* Sr₂MgAg₂ (space group #15): r²SCAN shear modulus 15 GPa, Young's modulus 40 GPa
* As₃Te₄ (space group #166): LDA shear modulus 19 GPa, Young's modulus 51 GPa
* HfNbO4 (space group I41md): r2SCAN+rVV10 shear modulus 83 GPa, Young's modulus 224 GPa
* Bi₄Se₃ (space group #166): r2SCAN+D4 shear modulus 17 GPa, Young's modulus 44 GPa
* ZrCu₇Al₅ (space group #44): r²SCAN shear modulus 86 GPa, Young's modulus 214 GPa
* La11V4O26 (space group P-1): r²SCAN shear modulus 41 GPa, Young's modulus 106 GPa
* delta-TaON: r2SCAN+rVV10 shear modulus 73 GPa, Young's modulus 198 GPa
* Pb₂Cu(BO₃)₂ (space group #14): r²SCAN shear modulus 27 GPa, Young's modulus 71 GPa